Simulation summary

[transition-state theory on ωB97M-V//r2SCAN+rVV10] adsorbate-free amorphous HfO2, tetrakis(dimethylamido)hafnium adsorbed on a full inhibitor layer of (dimethylamino)trimethylsilane (bound by SiMe3(NMe2) → SiC3H9* + C2H6N*; 0.8 per nm²), A = 1.19 nm², P = 10 Pa (remark: not checked against measurements; one patch of a glass that a learned potential made; with estimated vibrations): log10 of the equilibrium fractional coverage by the intact molecule, ignoring reactions (250 °C) = -0.2
[HSE06-D3(BJ)//r2SCAN+rVV10] OH-terminated amorphous SiO2 (4.1 OH nm⁻²), reaction O-[C10H23Si]* + MoCl5 → O-MoCl4* + [C10H23Si]Cl at a full inhibitor layer of (dimethylamino)dimethyl(octyl)silane (bound by SiMe2(nOct)(NMe2) + H* → SiC10H23* + C2H7N; 2.8 per nm²), less one molecule per cell,, 1.45 nm² of surface per supercell (remark: not checked against measurements; one patch of a glass that a learned potential made; the reference layer relaxed to a lower form; the slab has a lower form): transition-state energy (relative to the separated reactants) = 2.25 eV, activation barrier (from the adsorbed state) = 3.00 eV, reaction energy (from the separated reactants to the adsorbed products) = 0.70 eV, reaction energy (from the separated reactants to the separated products) = 0.62 eV
[optB88-vdW//r2SCAN+rVV10] W(110) (clean surface), reaction WOCl4 → WOCl4* (between the inhibitors) at a full inhibitor layer of butanethiol (bound by BuSH → C4H9S* + ½ H2; 6.1 per nm²), less one molecule per cell,, 1.48 nm² of surface per supercell (remark: not checked against measurements; the inhibitors move aside, over an unknown barrier; the reference layer relaxed to a lower form): reaction energy (from the separated reactants to the adsorbed products) = -2.45 eV
[rev-vdW-DF2//r2SCAN+rVV10] bare TiN(100) slab, reaction RuO4 → RuO3* + O* at a full inhibitor layer of 2,2,6,6-tetramethyl-3,5-heptanedione (enol) (bound by Hthd → C11H19O2* + ½ H2; 1.7 per nm²), 1.78 nm² of surface per supercell (remark: not checked against measurements; its electronic state is in doubt; other bonds change too): reaction energy (from the separated reactants to the adsorbed products) = -7.33 eV